cyclo[CCCCH(O)CH](ads) → CCHCH(O)CC(ads) on Ru(101̄5) | harmonic transition-state theory on optB88-vdW//rev-vdW-DF2 (remark: the same calculation in rev-vdW-DF2 missed its lab check on barriers) | log10 k_fwd (s⁻¹) at 200 °C: 5.4 | log10 k_fwd (s⁻¹) at 300 °C: 6.8 | log10 k_fwd (s⁻¹) at 400 °C: 7.7 | log10(k_−1/s⁻¹), reverse step, T = 300 °C: 0.8
amorphous Ga-Zn oxide (Ga:Zn = 2:1), Ga atom (neighbours O at 1.85, 1.88 and 1.89 Å; nearest metal Ga at 3.04 Å; 1.84 Å from the defect) with the most spin in its sphere at an O vacancy holding one H (charge 0; as H on metal; the missing O was bonded to 2 Ga and 1 Zn; nearest metals Ga at 1.8 Å, Ga at 2.1 Å, Zn at 2.4 Å, Ga at 3.6 Å and Ga at 3.6 Å) | HSE06 on r2SCAN geometries (remark: a learned potential made the glass; it may ionize in a larger cell; this form is never the stable one in HSE06) | s-like net spin within the atom's PAW radius: 0.196 electrons | p spin population ρp inside the atom's PAW sphere: 0.119 electrons | d spin density integrated over the atom's PAW sphere: 0.005 electrons
rutile-based superlattice of TiO₂ and SiO₂ layered parallel to the (100) plane, 2 and 2 cation planes in turn, stress-free, space group Pmn21, the ideal rutile cell's axes | PBEsol on r2SCAN+rVV10 geometries (remark: not checked against measurements) | average Born effective charge of O along the a axis: -2.35 e | mean Born effective charge Z*bb of O: -2.31 e | Born effective charge along c averaged over all O ions: -2.95 e
single H atom adsorbed on Mo(110) | RPBE (remark: the same calculation in r2SCAN+rVV10 missed its lab check on barriers) | lowest hopping diffusion barrier: 0.073 eV | Ed (hopping, second easiest direction): 0.191 eV
pristine NiAl(110), F atom (in CF2; bonded to C; one of 2 alike) of reacted CF3 (split into CF2 (on Ni) and F (on Al)), adsorbate coverage of 1.08 per nm² | r2SCAN ΔSCF on r2SCAN+rVV10 geometries (remark: not checked against measurements; other products may be lower) | F 1s binding energy plus the adsorbate-free surface's work function minus the 1s binding energy of F bonded to H in gaseous HF: -2.60 eV | initial-state component of the F 1s binding energy shift with respect to F bound to H in gaseous HF, vacuum-referenced by adding the adsorbate-free surface's work function: 2.30 eV | F 1s core-level shift minus its initial-state part, both relative to F bonded to H in gas-phase HF and with the adsorbate-free surface work function added: -4.90 eV
SiCl* on Si-terminated NiSi₂(111) | rev-vdW-DF2 | net Bader charge of the adsorbate: -0.06 e | work function shift on adsorption at 1 adsorbate per 1.15 nm²: 0.23 eV | ω_max of the adsorbate (harmonic): 490 1/cm
amorphous InGaZnO₄ with 6.9×10¹⁴ OH/cm², reaction O-H* + HfCl4 → O-HfCl3* + HCl (first ligand exchange), 1.16 nm² supercell | r2SCAN+rVV10 (remark: not checked against measurements; one patch of a glass that a learned potential made) | reaction energy ΔE, separated reactants → separated products: -1.42 eV | pre-desorption reaction energy, from separated reactants to adsorbed products: -1.89 eV | ΔE_des of the gaseous product: 0.46 eV
amorphous indium gallium zinc oxide with an atomic ratio of In:Ga:Zn = 5:1:6, O atom (bonded to 3 In; 3.48 Å from the defect) at interstitial H (charge +1; as a hydroxyl; nearest metals Zn at 2.4 Å, Zn at 2.4 Å, In at 2.5 Å, Zn at 2.8 Å and In at 2.9 Å) | HSE06 on r2SCAN geometries (remark: such values missed their lab check; a learned potential made the glass) | nuclear quadrupole coupling constant C_Q of ¹⁷O: 3.32 MHz
pristine TiN(100), Cl atom (in Cl3Hf; bonded to Hf, and to Ti of the surface; one of 3 alike) of the adsorbed product of the step HfCl4 → HfCl3* + Cl*, adsorbate coverage of 0.86 per nm² | PBEsol ΔSCF on r2SCAN+rVV10 geometries (remark: not checked against measurements; the program warned about the relaxation's electronic state; the product may have lower forms) | Cl 2p3/2 binding energy plus the adsorbate-free surface's work function minus the 2p3/2 binding energy of Cl bonded to Hf in gaseous HfCl₄: -3.41 eV
pristine RuAl(110), N atom (in C6H15NSi; bonded to 2 C and Si) of reacted SiH3(NiPr2) (split into C6H15NSi (on Al and Ru) and 2 × H (on Ru)), adsorbate coverage of 1.00 per nm² | r2SCAN+rVV10 (remark: other products may be lower) | d_N-C: 1.50 angstrom | d_N-Si: 1.84 angstrom | height relative to the topmost heavy atom of the surface before adsorption: 2.5 angstrom
Sn–Au pair (neutral atoms, isolated), head-on approach along the lowest potential curve found, at the stated c.m. energy | scalar-relativistic ωB97M-V (remark: not checked against measurements) | distance of closest approach at 1 eV: 2.001 angstrom | distance of closest approach at 3 eV: 1.916 angstrom | distance of closest approach at 10 eV: 1.749 angstrom | distance of closest approach at 30 eV: 1.539 angstrom | distance of closest approach at 100 eV: 1.273 angstrom | distance of closest approach at 300 eV: 1.018 angstrom
gaseous RuF3⁻, quintet, anion of: ruthenium trifluoride | r2SCAN-D4//ωB97X-D3(BJ) | electronic energy of the S = 1 state relative to the S = 2 state: 0.19 eV
gas-phase EI fragmentation pathway ReO₃Br + e⁻ → ReO₂Br + O⁺ + 2e⁻ | PBE0-D3(BJ)//ωB97X-D3(BJ) (remark: not checked against measurements) | thermochemical threshold Eth(0 K): 19.79 eV
CH₃NHCH/δ-Ni₂Si(100) (Ni-terminated, axes b < a < c) | r2SCAN+rVV10//rev-vdW-DF2 (remark: the same calculation in rev-vdW-DF2 missed its lab check) | ΔEf (vs. CH₄(g), NH₃(g), H₂(g)): 1.90 eV
cobalt disilicide (No. 225), fluorite structure, equibiaxial tensile strain in the (111) plane, relaxed along the plane normal | RPBE (remark: past the first instability in r2SCAN) | mean in-plane true stress σ∥ (biaxial ε = 6%): 15.6 GPa | mean in-plane true stress σ∥ (biaxial ε = 8%): 19.2 GPa | mean in-plane true stress σ∥ (biaxial ε = 10%): 22.4 GPa | mean in-plane true stress σ∥ (biaxial ε = 12%): 24.8 GPa | mean in-plane true stress σ∥ (biaxial ε = 14%): 26.6 GPa | mean in-plane true stress σ∥ (biaxial ε = 16%): 27.5 GPa
bare tungsten(110), reaction SiMe3(NHSiMe3) → Si2C5H16N* + CH3* (SiMe3(NHSiMe3) = hexamethyldisilazane), surface cell area 1.13 nm² | r2SCAN+rVV10 (remark: not checked against measurements) | ΔEr for forming the adsorbed products from the non-interacting reactants, with the surface annealed: -2.32 eV
gas-phase reaction Al(OtBu)3 → Al(OtBu)2 + OtBu | ωB97M-V//PBE0-D3(BJ) (remark: not checked against measurements) | bond-breaking enthalpy at 298 K: 500.5 kJ mol⁻¹ | Gibbs free energy of reaction at 298 K and 1 bar: 437 kJ mol⁻¹ | Gibbs free energy of reaction at 500 K and 1 bar: 391 kJ mol⁻¹ | Gibbs free energy of reaction at 700 K and 1 bar: 344 kJ mol⁻¹
monoclinic HfO₂(1̄11) hydroxylated to 2.3 bridged and 2.3 terminal OH groups/nm², surface Hf atom (bonded to 6 O, and to Cl of the adsorbate; 1.5 Å below the adsorbate-free surface's top heavy atom; one of 2 alike) beside reacted SiCl2 (split into ClSi (on Hf and O) and Cl (on Hf)), adsorbate coverage of 0.76 per nm² | r2SCAN ΔSCF on r2SCAN+rVV10 geometries (remark: its lab check passed, but had no case like this; other products may be lower; less sure for a transition metal in a compound) | Hf 4f7/2 core-level shift with respect to the substrate line: 0.09 eV | initial-state contribution to the Hf 4f7/2 core-level shift relative to the substrate peak: 0.02 eV | final-state contribution to the Hf 4f7/2 core-level shift relative to the substrate peak: 0.07 eV
beta-silicon nitride, interstitial titanium atom (Tiᵢ), M_tot = 1 μ_B at q = -1, M_tot = 0 μ_B at q = -2 | DD-r2SCAN (remark: one charge is never the lowest (negative U); a lower electronic state was found; such values missed their lab check) | Franck–Condon shift dFC in charge state -1, from the geometry of charge state -2: 1.25 eV | mean number of phonons emitted (Huang–Rhys factor) on relaxing in charge state -1 from the charge -2 geometry: 26 | effective harmonic phonon energy of the q = -1 potential energy curve in the -1/-2 configuration coordinate diagram: 42 meV | Franck–Condon shift dFC in charge state -2, from the geometry of charge state -1: 1.13 eV | mean number of phonons emitted (Huang–Rhys factor) on relaxing in charge state -2 from the charge -1 geometry: 21 | effective harmonic phonon energy of the q = -2 potential energy curve in the -1/-2 configuration coordinate diagram: 46 meV
an adlayer of atomic Ti on Si/Ti-terminated C54-TiSi2(131) (axes a < b < c), 1.11 nm² cell | RPBE//rev-vdW-DF2 (remark: not checked against measurements; the program warned about an electronic state) | E_f per adsorbate at 16.3 nm⁻² (average, referenced to bulk Ti): 0.11 eV
CH₂CHC adspecies on the Si-terminated (011) surface of PtSi (cell axes b < a < c) | r2SCAN+rVV10//rev-vdW-DF2 (remark: the same calculation in rev-vdW-DF2 missed its lab check) | E_f (vs. CH₄(g), H₂(g)): 3.91 eV
the aqueous cleavage of the Si-Cl bond of SiCl3-Cl by OH⁻, 3 further explicit waters, etchant at 1 mol/L, associative path | ωB97M-V/SMD//B3LYP-D4 (remark: this method missed its lab check) | Gibbs free energy of association of the separated reactants into the reactant complex at 25 °C: 32.7 kJ mol⁻¹ | relative Gibbs energy of TS1 (Si-O bond forming and H transfer, 25 °C, separated reactants taken as zero): 51.1 kJ mol⁻¹ | free energy of the adduct intermediate relative to the isolated reactants at 25 °C: -94.6 kJ mol⁻¹ | relative free energy of TS2 at 25 °C (Si-Cl cleavage, separated reactants taken as zero): -90.5 kJ mol⁻¹ | free energy of the product complex with respect to the isolated reactants at 25 °C: -125.5 kJ mol⁻¹
the gas-phase dissociative electron attachment e⁻ + TaCpCl4 → TaCpCl3⁻ + Cl | r2SCAN-D4//ωB97X-D3(BJ) (remark: not checked against measurements; a ground state's spin is unsure) | thermochemical threshold Eth(0 K): 2.04 eV
amorphous TiO₂ with 4.1 OH per 100 Å² of surface, reaction [C5H13O2Si]* + Ru(tmm)(CO)3 → [C5H13O2Si]Ru(tmm)(CO)2* + CO (Ru(tmm)(CO)3 = tricarbonyl(trimethylenemethane)ruthenium) at a full inhibitor layer of trimethoxy(propyl)silane (bound by Si(nPr)(OMe)3 + H* → SiC5H13O2* + CH4O; 2.0 per nm²), less one molecule per cell,, 1.46 nm² periodic slab, gas held at 10 Pa | transition-state theory on r2SCAN+rVV10 (remark: not checked against measurements; one patch of a glass that a learned potential made; with estimated vibrations) | log10 of the site-normalised net rate (s⁻¹) at 150 °C, parallel reactions not considered: -17.7 | log10 of the site-normalised net rate (s⁻¹) at 250 °C, parallel reactions not considered: -14.5 | log10 of the site-normalised net rate (s⁻¹) at 350 °C, parallel reactions not considered: -12.4